Compound  Symmetry  Functional  Remark  Formation energy [eV/atom]  observed
Co2Ti2Y  No. 139  RPA@r2SCAN  doubtful: it includes the strain energy of another functional's geometry  -0.20  -
GaFeMnW  No. 111  GGA-PBEsol  -  -0.11  -
Bi2CdHf6  No. 189  HSE06  -  -0.11  -
PtIrBa2O6  No. 164  MACE-MPA-0 (machine-learned potential)  -  -1.66  -
Cu6Co  No. 166  MACE-MPA-0 (machine-learned potential)  -  0.04  -
Ti5Fe4Au  P4/mmm  GGA-PBEsol  -  -0.45  -
Cd3Se2Te  No. 156  OFR2  -  -0.59  -
Mn2Rh5Cu  I4/mmm  GGA-PBEsol  not the ground state  -0.05  -
SiGe5  No. 11  TM  doubtful: it includes the strain energy of another functional's geometry  0.01  -
In2B2P3Sb  No. 160  HSE06  doubtful: it includes the strain energy of another functional's geometry  0.08  -
PbO2  Pnma  GGA-PBEsol  -  -0.87  PbO2 (P42/mnm): formation enthalpy = -274.6 kJ/mol (298 K)
Pd3Fe5Mn2  No. 10  MACE-MPA-0 (machine-learned potential)  -  0.06  -
HfReSe4  No. 65  r2SCAN+rVV10  doubtful: it includes the strain energy of another functional's geometry  -0.61  -
GaIn4As4Sb  No. 160  mBEEF  -  -0.31  -
SnCs2BrI3  No. 107  r²SCAN  -  -1.44  -
InB3N4  No. 8  SevenNet-0 (machine-learned potential)  -  -0.74  -
Pb3P4  No. 215  HSE06  -  0.39  -
Ba2TeSe2  I4/mmm  WC  doubtful: it includes the strain energy of another functional's geometry  -1.61  -
ZnAu2GeS4  No. 31  r²SCAN  -  -0.32  -
Zn2Ba2PSbO  No. 8  GGA-PBEsol  -  -1.17  -
NiGe3S2Te2  R-3m  r²SCAN  -  0.02  -
MoSn2S4Se2  C2/m  r2SCAN+rVV10  -  -0.49  -
Ir2CoGe4  No. 12  r²SCAN  -  -0.21  -
Al2In2NSb3  No. 25  WC  doubtful: it includes the strain energy of another functional's geometry  -0.14  -
CSi3  No. 115  r²SCAN  -  0.18  -
BiPd6Eu  No. 65  GGA-PBEsol  -  -0.42  -
SrMgS2  Pmmn  MACE-MPA-0 (machine-learned potential)  -  -1.72  -
AuAgPt8  No. 10  optB86b-vdW  doubtful: it includes the strain energy of another functional's geometry  0.00  -
IrLi2AgH6  No. 164  LDA  -  -0.38  -
Zn2Pd2AgAu2  No. 12  PET-OMat-S (machine-learned potential)  -  -0.27  -
AlV3Mn2S8  No. 166  GGA-PBEsol  -  -0.86  -
Pd4W3V5  No. 44  AM05  doubtful: it includes the strain energy of another functional's geometry  -0.13  -